Calculated properties

monoclinic ZrO2 (space group P2_1/c), F–F defect pair (F_O–F_i), charge +1, spin 1/2, on the O site with 3 Zr at a mean 2.09 Å, about C1 symmetry, nucleus: F with 1 O at 2.09 Å, 3 Zr at 2.18 to 2.63 Å and 1 F at 2.24 Å, part of the defect, 2.09 Å from the atom with the most spin | DFT-HSE06 (remark: in a test radical the isotropic part was over 25% off the all-electron value) | principal fluorine-19 hyperfine coupling closest to zero: 16.0 MHz | middle-magnitude ¹⁹F HFC tensor principal component: 18.4 MHz | principal value of A(¹⁹F) with the largest magnitude: 791 MHz | core contribution to the ¹⁹F Fermi-contact hyperfine coupling: -184 MHz
bixbyite In2O3 (space group Ia-3), Ga–F defect pair (Ga_In–F_i), charge 0, spin 1/2, on the In site with 6 O at a mean 2.18 Å, about C1 symmetry, nucleus: F with 2 In at 2.11 to 2.14 Å and 1 O at 2.34 Å, part of the defect, 2.34 Å from the atom with the most spin | DFT-HSE06 (remark: in a test radical the isotropic part was over 25% off the all-electron value) | principal fluorine-19 hyperfine coupling closest to zero: -4.14 MHz | middle-magnitude ¹⁹F HFC tensor principal component: -4.99 MHz | principal value of A(¹⁹F) with the largest magnitude: 303 MHz | core contribution to the ¹⁹F Fermi-contact hyperfine coupling: -69.8 MHz
ZrHfO4 (space group Pc), F–W defect pair (F_O–W_Hf), polar orthorhombic phase, Hf and Zr in alternate (001) planes, charge +1, spin 1, on the O site with 2 Hf and 1 Zr at a mean 2.11 Å, about C1 symmetry, nucleus: F with 1 W at 2.14 Å, 1 Hf at 2.29 Å and 1 Zr at 2.31 Å, part of the defect, 2.14 Å from the atom with the most spin | DFT-HSE06 (remark: in a test radical the isotropic part was over 25% off the all-electron value) | principal fluorine-19 hyperfine coupling closest to zero: -14.2 MHz | middle-magnitude ¹⁹F HFC tensor principal component: 19.9 MHz | principal value of A(¹⁹F) with the largest magnitude: 22.5 MHz | core contribution to the ¹⁹F Fermi-contact hyperfine coupling: -6.40 MHz